First-principles data

Formula; Symmetry; System; Method; Remark; Surface energy per unit area [J m-2]
Se3 Si1 Sn1; Cc, #9; (010) face; r²SCAN+rVV10; -; 0.2
TaCoB; P-62m; (21-31) surface; r²SCAN; -; 3.4
MoMn2C; Pnma; (110) surface; r²SCAN; -; 2.3
B4 C3 Ta2 Ti1 W2; P-6m2, #187; (20-23) face; GGA-PBEsol; -; 3.7
LiV3Te4; P63/mmc; (30-31) surface; r²SCAN+rVV10; -; 0.9
Ba1 Cu2 S2; I4/mmm, #139; (114) face; r²SCAN; -; 0.5
Ca1 Cl2; Fm-3m, #225; (331) face; r²SCAN; -; 0.2
Ba2MgO3; C2/c; (041) surface; r²SCAN; -; 0.7
B6 Bi1 Fe1 O18 Sr6; R-3, #148; (02-21) face; r²SCAN+U; may be polar; 0.9
ordered Mg0.75Hg0.25O; Pmn21, #31; (110) face; r²SCAN; -; 1.2
Cs2Se2O7; P1; (01-1) surface; r²SCAN; -; 0.1
Ta3CoB3; Cmcm; (023) surface; r²SCAN; -; 3.7
HfTi10MnB24; Cmmm; (203) surface; r²SCAN; -; 3.3
Cu1 Li1 Te1; F-43m, #216; (331) face; r²SCAN+rVV10; -; 0.4
Ge1 V8 W1; I41/a, #88; (112) face; r²SCAN; -; 2.8
Co3 Si5; R-3m, #166; (0001) face, nonmagnetic calculation; r²SCAN; -; 1.7